{"formula": "gas-phase electron-impact dissociative ionization TiF(OH)3 + e⁻ → F⁺ + Ti(OH)3 + 2e⁻", "xc": "PBE0-D3(BJ)//ωB97X-D3(BJ)", "remark": "not checked against measurements", "0 K thermochemical limit for the reaction [eV]": 23.11}
{"formula": "gas-phase ion-pair formation e⁻ + RhCp(CO)(PH3) → RhCp(CO)⁻ + PH3⁺ + e⁻", "xc": "B2GP-PLYP-D3(BJ)//ωB97X-D3(BJ)", "remark": "not checked against measurements", "0 K thermochemical limit for the reaction [eV]": 10.33}